Q: What does WC give for LaPd3Au2 [P6/mmm, hexagonal]?
A: The density of electronic states g(E) within roughly 0.2 eV on either side of the Fermi level is 0.397 states/eV per atom.